Simulation summary

BaGa2O4 (Ama2) by PBEsol+D3 => calculated band gap 2.93 eV
AuScZn$_2$ (I4/mmm), lattice fixed to that of ScIrZn$_2$ by vdW-DF3-opt1 => calculated band gap 0.00 eV